compound & space group & case & method & remark & result \\
\hline
beta-gallium(III) oxide & C2/m & substitutional Bi on the Ga site, crystallographic site 4i, (x, y, z) = (0.34, 0, 0.19) & DD-RSH-CAM & further charges may be stable & transition level above valence band (+2/+1) 2.94 eV; transition level below conduction band (+2/+1) 2.79 eV; transition level above valence band (+1/0) 3.07 eV; transition level below conduction band (+1/0) 2.66 eV \\
anti-ReO3 copper(I) nitride & - & substitutional Ag on the Cu site, in equilibrium with the competing phases the host would decompose into & r²SCAN with HSE06 band edges & - & formation energy with Fermi level in mid gap 0.79 eV \\
BaCa(O2)2 & P-1 & (001) surface, ending in CaO2 over O, from the bulk band edges & DFT (r2SCAN) & - & electron affinity 0.6 eV \\
SrLaPS & R3m & (11-20) surface, ending in SrLaPS over SrLaPS & r²SCAN+rVV10 & - & outer atoms move out from slab middle (P) 0.01 Å; outer atoms move out from slab middle (La) -0.18 Å; outer atoms move out from slab middle (S) -0.15 Å; outer atoms move out from slab middle (Sr) -0.11 Å \\
Cr$_{2}$SnTeO$_{8}$ & Cmmm & (1 1 2)-oriented surface, terminated by 4 O over Cr$_{2}$SnTe, from the bulk band edges & hybrid DFT (HSE06) & - & ionization energy 7.7 eV \\
HfTi$_{4}$Bi$_{4}$ & I4/m & (1 0 0)-oriented surface, terminated by Bi over Ti & DFT (r2SCAN) & - & moment within spheres of topmost atoms (Ti) 0.59 μB; moment within spheres of topmost atoms (Hf) 0.29 μB \\
Pr$_{2}$AlGe$_{6}$ & C2/m & (1 1 0)-oriented surface, terminated by 2 Ge over 2 Ge and, on the other side, terminated by Ge over Pr & DFT (r2SCAN) & - & mean surface energy 0.92 J/m²; mean tensile surface stress averaged over directions 1.2 N/m \\
WMoSe$_{4}$ & P$\bar{6}$m2 & substitutional F on the Se site, Wyckoff position 2i (2/3, 1/3, 0.37) & r²SCAN+rVV10 with HSE06 band edges & - & transition level above valence band (+1/0) 0.53 eV; transition level below conduction band (+1/0) 0.89 eV; transition level above valence band (0/-1) 1.35 eV; transition level below conduction band (0/-1) 0.07 eV \\